First-principles data

When a neutral missing Pd atom in Mg3Pd4Al (I4/mmm) (32 atoms per supercell, pure elements as reference) is calculated with r²SCAN+D3(BJ), the formation energy E_f is 1.91 eV. We ran TM on a neutral missing O atom (next to 1 Bi and 1 Sc) in ScBiO3 (P-1) (30 atoms per supercell, pure elements as reference) (remark: doubtful: it includes the strain energy of another functional's geometry) and found that its formation energy E_f is 3.59 eV. When a neutral O vacancy (site 4 of 4) in NaLaNiWO6 (P21/m) (40-atom cell, from the pure elements) is calculated with r2SCAN (remark: doubtful: it includes the strain energy of another functional's geometry), the formation energy E_f is 5.59 eV. When a neutral missing Al atom in Ca2Rh3Al (R-3m) (24 atoms per supercell, pure elements as reference) is calculated with r²SCAN+SOC, the formation energy E_f is 3.20 eV. When neutral O in an interstitial position in VAu (P4/nmm) (32 atoms per supercell, pure elements as reference) is calculated with r²SCAN+D3(BJ) (remark: doubtful: it includes the strain energy of another functional's geometry), the formation energy E_f is 1.41 eV. When a neutral missing Se atom (3-fold site) in Mo6SnSe8 Chevrel phase (30 atoms per supercell, pure elements as reference) is calculated with OFR2 (remark: doubtful: it includes the strain energy of another functional's geometry), the formation energy E_f is 2.75 eV. We ran MACE-MPA-0 (machine-learned potential) on neutral H in an interstitial position in Ba2LaTi2O7 (I4/mmm) (24 atoms per supercell, pure elements as reference) and found that its formation energy E_f is 0.21 eV. We ran PBEsol on a neutral Ti-on-Ta antisite in Ba3Ta2TiO9 (P-3m1) (45-atom cell, from the pure elements) and found that its formation energy E_f is -1.37 eV. When neutral C in an interstitial position in SrRhNiGa2 (I-4m2) (25 atoms per supercell, pure elements as reference) is calculated with r²SCAN+SOC (remark: doubtful: it includes the strain energy of another functional's geometry), the formation energy E_f is 2.00 eV. We ran PET-OMat-S (machine-learned potential) on a neutral Mg-on-In antisite in Mg5Pd4In4 (P-1) (26-atom cell, from the pure elements) (remark: doubtful: it relaxed to a cell whose proportions differ from the given one's by over 8%) and found that its formation energy E_f is -0.24 eV. When a neutral Mo-on-Se antisite defect in MoVS2Se2 (P-6m2) (24 atoms per supercell, pure elements as reference) is calculated with r²SCAN+rVV10 (remark: doubtful), the formation energy E_f is 3.84 eV. We ran HSE06 on a neutral Ga-on-Ru antisite in Mg2RuGa3 (R-3m) (24-atom cell, from the pure elements) (remark: doubtful: it includes the strain energy of another functional's geometry) and found that its formation energy E_f is 2.33 eV. When a neutral Ga-on-In antisite defect in InGa4BP6 (P3m1) (48 atoms per supercell, pure elements as reference) is calculated with rev-vdW-DF2 (remark: doubtful: it includes the strain energy of another functional's geometry), the formation energy E_f is -0.94 eV. We ran r²SCAN+SOC on a neutral missing Ga atom in Y2ScGa2 (P4/mbm) (30 atoms per supercell, pure elements as reference) and found that its formation energy E_f is 2.28 eV. When a neutral Zn vacancy (13-fold site) in HfPdZn4 (P4/mmm) (24-atom cell, from the pure elements) is calculated with PBEsol, the formation energy E_f is 1.37 eV. When a neutral Hf-on-Te antisite defect (next to 1 Hf and 2 Zr) in a sheet of ordered Hf0.5Zr0.5STe (36 atoms per supercell, pure elements as reference) is calculated with r²SCAN+rVV10, the formation energy E_f is 4.42 eV. When a neutral W vacancy (site 3 of 3) in NbW6Mo (P4/mmm) (32-atom cell, from the pure elements) is calculated with HSE06 (remark: doubtful: it includes the strain energy of another functional's geometry), the formation energy E_f is 4.45 eV. We ran HSE06+D3(BJ) on neutral Cu in an interstitial position in MgSnO2 (Aem2) (32 atoms per supercell, pure elements as reference) (remark: doubtful: it includes the strain energy of another functional's geometry) and found that its formation energy E_f is 1.73 eV. When a neutral native H interstitial in H2HgNCl (Pmma) (40 atoms per supercell, pure elements as reference) is calculated with PBEsol+D3(BJ) (remark: doubtful: it includes the strain energy of another functional's geometry), the formation energy E_f is 0.56 eV. We ran r2SCAN on a neutral Ru-on-Nb antisite defect in NbRuNiAl (I-4m2) (32 atoms per supercell, pure elements as reference) and found that its formation energy E_f is 0.85 eV. When a neutral missing Sb atom (site 3 of 4) in Ga5AlAs2Sb4 (Pm) (24 atoms per supercell, pure elements as reference) is calculated with MS1 (remark: doubtful: it includes the strain energy of another functional's geometry), the formation energy E_f is 2.76 eV. We ran r²SCAN-L on a neutral Al-on-Ir antisite in Hf2IrAl3 (P63/mmc) (36-atom cell, from the pure elements) (remark: doubtful: it includes the strain energy of another functional's geometry) and found that its formation energy E_f is 1.47 eV. We ran SevenNet-l3i5 (machine-learned potential) on a neutral missing Se atom (next to 2 V) in CsVSe3 (C222_1) (40 atoms per supercell, pure elements as reference) and found that its formation energy E_f is -0.19 eV. We ran r²SCAN+SOC on neutral C in an interstitial position in Y8Ge5Te (I-4) (28 atoms per supercell, pure elements as reference) (remark: doubtful: it includes the strain energy of another functional's geometry) and found that its formation energy E_f is 0.73 eV.